Calculations on a Zn atom (bonded to 4 O; 3.83 Å from the defect) at interstitial H (charge -1; as H on metal; nearest metals Ga at 1.7 Å, Ga at 2.0 Å, Zn at 2.9 Å, Ga at 2.9 Å and Ga at 3.4 Å) in a-InGaZnO4 at a low density of 5.53 g/cm³ with DFT (r2SCAN) (remark: not checked against measurements; a learned potential made the glass; usually not the lowest form at this charge; includes a lasting rearrangement of the glass; without the cell's charged background, about 0.2 eV higher per unit of positive charge; with the core hole its sign may differ) yield an initial-state Zn 1s core-level binding energy shift relative to the Zn average in the defect-free film of 0.22 eV and an initial-state ΔBE(Zn 1s) vs. the same atom without the defect of -0.06 eV.
Calculations on a Zn atom (bonded to 5 O; 2.44 Å from the defect) at interstitial H (charge +1; as a hydroxyl; nearest metals Zn at 2.2 Å, Zn at 2.3 Å, Zn at 2.4 Å, In at 2.8 Å and In at 2.9 Å) in amorphous InGaZnO_x (In/Ga/Zn molar ratio 5/1/6) with DFT (r2SCAN) (remark: not checked against measurements; a learned potential made the glass; without the cell's charged background, about 0.2 eV higher per unit of positive charge; with the core hole its sign may differ) yield an initial-state Zn 1s core-level binding energy shift relative to the Zn average in the defect-free film of -0.10 eV and an initial-state ΔBE(Zn 1s) vs. the same atom without the defect of 0.21 eV.
Calculations on a Zn atom (bonded to 4 O; 3.87 Å from the defect) at an O vacancy holding one H (charge +1; as H on metal; the missing O was bonded to 4 Zn; nearest metals Zn at 1.8 Å, Zn at 1.9 Å, Zn at 1.9 Å, Zn at 2.7 Å and Ga at 3.8 Å) in Ga-Zn-O in the amorphous phase (Ga:Zn at. ratio 1:5) with DFT (r2SCAN) (remark: not checked against measurements; a learned potential made the glass; without the cell's charged background, about 0.2 eV higher per unit of positive charge; with the core hole its sign may differ) yield an initial-state Zn 1s core-level binding energy shift relative to the Zn average in the defect-free film of 0.11 eV and an initial-state ΔBE(Zn 1s) vs. the same atom without the defect of 0.01 eV.
With DFT (r2SCAN), we obtain for a Zn atom (bonded to 5 O; to 4 O without the defect; 2.05 Å from the defect) at an O vacancy (charge +2; the missing O was bonded to 1 In and 3 Zn; nearest metals Zn at 2.0 Å, Zn at 2.0 Å, Zn at 2.3 Å, In at 2.4 Å and In at 3.3 Å) in amorphous InGaZnO_x (In/Ga/Zn molar ratio 1/1/2) (remark: not checked against measurements; a learned potential made the glass; includes a lasting rearrangement of the glass; without the cell's charged background, about 0.2 eV higher per unit of positive charge; with the core hole its sign may differ) an initial-state Zn 1s core-level binding energy shift relative to the Zn average in the defect-free film of -0.24 eV and an initial-state ΔBE(Zn 1s) vs. the same atom without the defect of -0.53 eV.
With DFT (r2SCAN), we obtain for a Zn atom (bonded to 4 O; 3.90 Å from the defect) at an O vacancy holding one H (charge +1; as H on metal; the missing O was bonded to 1 In and 3 Zn; nearest metals Zn at 2.0 Å, Zn at 2.0 Å, In at 2.4 Å, Zn at 2.4 Å and Zn at 3.2 Å) in In-Zn-O in the amorphous phase (In:Zn at. ratio 1:3) (remark: not checked against measurements; a learned potential made the glass; without the cell's charged background, about 0.2 eV higher per unit of positive charge; with the core hole its sign may differ) an initial-state Zn 1s core-level binding energy shift relative to the Zn average in the defect-free film of -0.06 eV and an initial-state ΔBE(Zn 1s) vs. the same atom without the defect of 0.18 eV.
Calculations on a Zn atom (bonded to 4 O; 3.59 Å from the defect) at an O vacancy holding one H (charge -1; as H on metal; the missing O was bonded to 1 In, 1 Ga and 2 Zn; nearest metals Ga at 1.5 Å, Zn at 1.9 Å, Zn at 2.6 Å, In at 2.7 Å and Ga at 3.6 Å) in amorphous In-Ga-Zn oxide (In:Ga:Zn = 1:3:2) with DFT (r2SCAN) (remark: not checked against measurements; a learned potential made the glass; it may ionize in a larger cell; metals trap two of the electrons, and in HSE06 such forms are almost never as stable as charge +1; without the cell's charged background, about 0.2 eV higher per unit of positive charge; with the core hole its sign may differ) yield an initial-state Zn 1s core-level binding energy shift relative to the Zn average in the defect-free film of 0.11 eV and an initial-state ΔBE(Zn 1s) vs. the same atom without the defect of -0.04 eV.
With DFT (r2SCAN), we obtain for a Zn atom (bonded to 4 O; 3.36 Å from the defect) at an O vacancy holding two H (charge 0; as two H on metals; the missing O was bonded to 1 Ga and 3 Zn; nearest metals Zn at 2.0 Å, Zn at 2.1 Å, Ga at 2.6 Å, Zn at 2.8 Å and Zn at 3.3 Å) in amorphous In-Ga-Zn oxide (In:Ga:Zn = 1:3:6) (remark: not checked against measurements; a learned potential made the glass; with the core hole its sign may differ) an initial-state Zn 1s core-level binding energy shift relative to the Zn average in the defect-free film of 0.45 eV and an initial-state ΔBE(Zn 1s) vs. the same atom without the defect of 0.08 eV.
Calculations on a Zn atom (bonded to 4 O; 3.63 Å from the defect) at an O vacancy holding one H (charge +1; as H on metal; the missing O was bonded to 1 In and 4 Zn; nearest metals Zn at 1.8 Å, Zn at 2.2 Å, In at 2.2 Å, Zn at 2.6 Å and Zn at 2.7 Å) in In-Zn-O in the amorphous phase (In:Zn at. ratio 1:5) with DFT (r2SCAN) (remark: not checked against measurements; a learned potential made the glass; without the cell's charged background, about 0.2 eV higher per unit of positive charge; with the core hole its sign may differ) yield an initial-state Zn 1s core-level binding energy shift relative to the Zn average in the defect-free film of -0.29 eV and an initial-state ΔBE(Zn 1s) vs. the same atom without the defect of 0.00 eV.
With DFT (r2SCAN), we obtain for a Zn atom (bonded to 5 O; 3.92 Å from the defect) at an O vacancy (charge +2; the missing O was bonded to 1 In and 3 Zn; nearest metals Zn at 2.0 Å, Zn at 2.0 Å, Zn at 2.3 Å, In at 2.7 Å and In at 3.3 Å) in In-Zn-O in the amorphous phase (In:Zn at. ratio 2:1) (remark: not checked against measurements; a learned potential made the glass; without the cell's charged background, about 0.2 eV higher per unit of positive charge; with the core hole its sign may differ) an initial-state Zn 1s core-level binding energy shift relative to the Zn average in the defect-free film of -0.47 eV and an initial-state ΔBE(Zn 1s) vs. the same atom without the defect of 0.14 eV.
With DFT (r2SCAN), we obtain for a Zn atom (bonded to 4 O; 3.33 Å from the defect) at interstitial H (charge +1; as a hydroxyl; nearest metals Ga at 2.5 Å, Zn at 2.5 Å, Zn at 2.5 Å, Zn at 2.6 Å and Zn at 2.9 Å) in amorphous In-Ga-Zn oxide (In:Ga:Zn = 1:1:4) (remark: not checked against measurements; a learned potential made the glass; without the cell's charged background, about 0.2 eV higher per unit of positive charge; with the core hole its sign may differ) an initial-state Zn 1s core-level binding energy shift relative to the Zn average in the defect-free film of 0.01 eV and an initial-state ΔBE(Zn 1s) vs. the same atom without the defect of 0.04 eV.
Calculations on a Zn atom (bonded to 5 O; 2.66 Å from the defect) at interstitial H (charge -1; as a hydroxyl; nearest metals Ga at 2.3 Å, In at 2.4 Å, Zn at 2.7 Å, In at 2.7 Å and Zn at 2.8 Å) in amorphous InGaZnO_x (In/Ga/Zn molar ratio 2/1/2) with DFT (r2SCAN) (remark: not checked against measurements; a learned potential made the glass; it may ionize in a larger cell; metals trap two of the electrons, and in HSE06 such forms are almost never as stable as charge +1; without the cell's charged background, about 0.2 eV higher per unit of positive charge; with the core hole its sign may differ) yield an initial-state Zn 1s core-level binding energy shift relative to the Zn average in the defect-free film of -0.03 eV and an initial-state ΔBE(Zn 1s) vs. the same atom without the defect of 0.13 eV.
With DFT (r2SCAN), we obtain for a Zn atom (bonded to 4 O; 3.35 Å from the defect) at an O vacancy holding one H (charge +1; as H on metal; the missing O was bonded to 1 Ga and 2 Zn; nearest metals Ga at 1.9 Å, Zn at 2.0 Å, Zn at 2.8 Å, Zn at 3.0 Å and Zn at 3.3 Å) in amorphous In-Ga-Zn oxide (In:Ga:Zn = 2:1:1) (remark: not checked against measurements; a learned potential made the glass; without the cell's charged background, about 0.2 eV higher per unit of positive charge; with the core hole its sign may differ) an initial-state Zn 1s core-level binding energy shift relative to the Zn average in the defect-free film of -0.22 eV and an initial-state ΔBE(Zn 1s) vs. the same atom without the defect of 0.14 eV.
With DFT (r2SCAN), we obtain for a Zn atom (bonded to 4 O; 3.90 Å from the defect) at interstitial H (charge -1; as H on metal; nearest metals Ga at 1.7 Å, In at 1.8 Å, Zn at 2.7 Å, In at 3.2 Å and In at 3.3 Å) in amorphous InGaZnO_x (In/Ga/Zn molar ratio 3/1/1) (remark: not checked against measurements; a learned potential made the glass; usually not the lowest form at this charge; without the cell's charged background, about 0.2 eV higher per unit of positive charge; with the core hole its sign may differ) an initial-state Zn 1s core-level binding energy shift relative to the Zn average in the defect-free film of 0.08 eV and an initial-state ΔBE(Zn 1s) vs. the same atom without the defect of -0.06 eV.